We ran DFT (r2SCAN) on bromine replacing oxygen in β-gallia (C2/m, #12) (threefold-coordinated O site with two octahedral Ga neighbors, +1 charge state) and found that its Br displacement from the ideal lattice site is 0.42 angstrom.